{"compound": "ThPdAl", "space_group": "P-62m", "method": "DFT (r2SCAN)", "formation energy [eV/atom]": -0.83}
{"compound": "antiperovskite Ca3SbN", "method": "hybrid DFT (HSE06)", "calculated least direct gap [eV]": 1.10, "calculated band gap with spin-orbit coupling [eV]": 0.97}
{"compound": "Zr10Ir3Pt3", "space_group": "P-62m", "method": "DFT (r2SCAN)", "bulk modulus [GPa]": 165}
{"compound": "Pd2ZnSi", "space_group": "Cmcm", "method": "DFT (r2SCAN)", "formation energy [eV/atom]": -0.52}